Computed values

formula  system  functional  remark  result
gaseous AlHEt⁻  singlet, anion of: ethylhydridoaluminium  ωB97X-D3(BJ)  -  r(Al-H) (center to ligand) 1.699 Å; r(Al-C) (center to ligand) 2.051 Å; C–Al–H interatomic angle 95 degrees
gaseous AlH2(NiPr2)  name: (diisopropylamido)dihydridoaluminium  ωB97X-D3(BJ)  -  r(Al-H) (center to ligand) 1.585 Å; Al-N internuclear distance 1.773 Å; H-Al-H bond angle 122 degrees; θ_min(H–Al–N) 117 degrees; largest hydrogen–aluminum–nitrogen bond angle 121 degrees
gaseous AlH(OiPr)⁺  singlet, cation of: hydrido(isopropoxo)aluminium  ωB97X-D3(BJ)  -  r(Al-H) (center to ligand) 1.542 Å; Al-O internuclear distance 1.591 Å; H–Al–O interatomic angle 179 degrees
gaseous AlH(SH)⁻  singlet, anion of: hydrido(sulfanyl)aluminium  ωB97X-D3(BJ)  -  r(Al-H) (center to ligand) 1.684 Å; Al-S internuclear distance 2.325 Å; H–Al–S interatomic angle 91 degrees
transition state for the gas-phase ligand-exchange reaction SiH2Cl2 + AlI3 → SiHCl2I + AlHI2  singlet pathway  ωB97X-D3(BJ)  -  Al···H separation in the nascent bond 1.61 Å; Mayer bond order of the incipient Al···H bond 0.65
gaseous AlHF⁻  singlet, anion of: fluorohydridoaluminium  ωB97X-D3(BJ)  -  Al-H internuclear distance 1.717 Å; Al-F internuclear distance 1.740 Å; F–Al–H interatomic angle 98 degrees
the transition state of the gas-phase silylation AlH(CH3)2 + Si2H6 → Al(SiH3)(CH3)2 + SiH4  singlet path  ωB97X-D3(BJ)  -  r_Al–H (breaking bond) 1.69 Å; Mayer bond order of the breaking Al–H bond 0.44; Si···Si distance (breaking bond) 2.65 Å; Mayer bond order (MBO) of the Si–Si bond being broken 0.55; Al···Si separation in the nascent bond 2.53 Å; Mayer bond order of the incipient Al···Si bond 0.48
gaseous AlH2(AsH3)⁺  singlet, cation of: (arsine)dihydridoaluminium  ωB97X-D3(BJ)  -  r(Al-H) (center to ligand) 1.555 Å; Al-As internuclear distance 2.536 Å; As–Al–H interatomic angle 109 degrees; H-Al-H bond angle 142 degrees
gaseous AlH⁻  doublet, anion of: aluminium monohydride  ωB97X-D3(BJ)  more diffuse functions might bind the anion more  Al-H internuclear distance 1.694 Å
gaseous AlH(NEt2)  name: (diethylamido)hydridoaluminium  ωB97X-D3(BJ)  -  r(Al-H) (center to ligand) 1.610 Å; Al-N internuclear distance 1.788 Å; H–Al–N interatomic angle 113 degrees
gaseous AlH3(NEtMe2)  -  PBE0-D3(BJ)  -  Al-H bond distance, center to ligand 1.605 Å; Al-N bond distance, center to ligand 2.060 Å; intrinsic atomic orbital charge on the central Al 0.50 e; Bader partial charge on the Al centre 2.27 e